First-principles data

Task: estimate the r2SCAN+D3(BJ) result for Zr₂Mo₂CN (space group P2/m, no. 10).
Answer: θD from the mean sound velocity 517.3 K

Q: What does PBEsol give for Ga5AsSb4 (space group Imm2)?
A: The θD from the mean sound velocity is 266.1 K.

Q: What does PBEsol give for Sr₄SbBr₅ (space group C2/m, no. 12)?
A: The θD from the mean sound velocity is 147.6 K.

Q: What does HISS give for MgBiO3 (space group R-3)?
A: The θD from the mean sound velocity is 468.2 K.